First-principles data

crystal  symmetry  theory  result
NaCuBr4  P21/c  r2SCAN+rVV10  effective mass of holes at 15° to the ab-plane normal 1.2 m₀; hole effective mass at 15 degrees from the crystallographic a direction 3.6 m₀; hole eff. mass (b direction) 7.0 m₀
orthorhombic LaAg2In3  No. 71  r²SCAN  V_zz(La) 6.32 ×10²¹ V/m²; EFG asymmetry (La) 0.33; La quadrupolar coupling magnitude 31.5 MHz; frequency of the uppermost La NQR line 6.67 MHz
cubic Ca3Cu6Si2  No. 229  r²SCAN  atomic volume 17 Å3/atom
tetragonal Y4SiS3  No. 139  r²SCAN  real part of the dielectric constant at a wavelength of 633 nm 3.2; imaginary relative permittivity (2nk) at 633 nm 5.6